crystal  space group  case  measured  functional  result
AlMoTi$_2$  #225  -  -  MACE-MPA-0 (machine-learned potential)  V/N 15.5 Å³/atom
Al$_2$SrSi$_2$  #164  -  -  PBE+D3  N(E) within ~0.2 eV of E$_F$ 0.135 states/eV per atom
InAl$_3$P$_2$As$_2$  #42  -  -  SevenNet-l3i5 (machine-learned potential)  ΔH$_f$ -0.49 eV per atom
BiSb3Te6  Cm  -  -  SevenNet-0+D3(BJ) (machine-learned potential)  V/N 31.9 Å³/atom
SnGeSiN$_4$  #11  (010)-oriented surface, d$_{slab}$ = 6.3 Å  -  r²SCAN+D3(BJ)  calculated bandgap 1.01 eV
TaC  F-43m  -  TaC (NaCl type, Fm-3m): density 14.5 g/cm³ (X-ray density)  r2SCAN meta-GGA  lattice parameter a 4.812 angstrom; theoretical density 11.50 g/cm³; ⟨d$_{NN}$⟩ 2.084 angstrom; smallest interatomic separation 2.084 angstrom
SnPb$_2$Se$_3$  #2  thallium substitutional on tin ($\mathrm{Tl_{Sn}}$), 1-in-4 replacement  -  DFT-LDA  lattice parameter a 4.245 angstrom; b 7.286 angstrom; cell parameter along the c axis 11.24 angstrom; average distance from the dopant site to its 6 nearest neighbors 3.060 angstrom; change in average atomic volume 0.414 %
ordered Mg$_{0.75}$Zn$_{0.25}$O  #123  (110)-oriented surface, d$_{slab}$ = 8.5 Å  -  PBE+D3(BJ)  ionization energy 4.84 eV